CaMoO4 in I41/a (at 16 GPa) was studied in DFT (PBEsol) (remark: doubtful), where its hole effective mass (harmonic mean over directions) equals 2.543 m_e.
Within DFT-LDA, ordered Mg0.5Cd0.5S in #156 (+2% biaxial strain in the (10-10) plane) is found to have a hole effective mass (harmonic mean over directions) of 0.477 m_e, an E_strain of 4.738 meV/atom and an average in-plane stress (σxx + σyy)/2 (tensile > 0) of 1.664 GPa.
In3Al4As6Sb in Imm2 (on the lattice of Ga3Al4As6Sb) was studied in r2SCAN meta-GGA (remark: doubtful), where its hole effective mass (harmonic mean over directions) equals 0.427 m_e.
Within r2SCAN meta-GGA, YLuO3 in Pnma (+3% biaxial strain in the (100) plane, other dimensions held) is found to have a hole effective mass (harmonic mean over directions) of 0.996 m_e, an E_strain of 22.75 meV/atom and an average in-plane stress (σxx + σyy)/2 (tensile > 0) of 9.059 GPa.
RbK2Ag3C6 in #12 was studied in EV93 (remark: doubtful), where its hole effective mass (harmonic mean over directions) equals 1.656 m_e.
Within DFT (PBEsol), C14H18Br2At2N2 in #2 (+1.5% uniaxial strain along [100], other dimensions held) (remark: doubtful) is found to have a hole effective mass (harmonic mean over directions) of 4.049 m_e.
BaCaBiF in #129 was studied in r2SCAN meta-GGA (remark: doubtful), where its hole effective mass (harmonic mean over directions) equals 0.932 m_e.
Within r2SCAN meta-GGA, YSiNO2 in #74 is found to have a hole effective mass (harmonic mean over directions) of 0.623 m_e.
Within DFT (PBEsol), wurtzite ZnO (+2.4% biaxial strain in the (10-10) plane, other dimensions held) is found to have a hole effective mass (harmonic mean over directions) of 0.391 m_e, an E_strain of 10.80 meV/atom and an average in-plane stress (σxx + σyy)/2 (tensile > 0) of 7.031 GPa. When unstrained ZnO (wurtzite, P63mc) is measured, the hole mass is 0.59 m_e (single value).
Within DFT-LDA, SrPbZn2Cl8 in #82 (remark: doubtful) is found to have a hole effective mass (harmonic mean over directions) of 1.301 m_e.
Within r2SCAN+D3(BJ), ordered ScInSe0.5S2.5 in #8 is found to have a hole effective mass (harmonic mean over directions) of 0.654 m_e.
Within SCC-DFTB+LJ (tight binding), C28H30O2S2 in #2 (at 4 GPa) (remark: doubtful) is found to have a hole effective mass (harmonic mean over directions) of 3.756 m_e.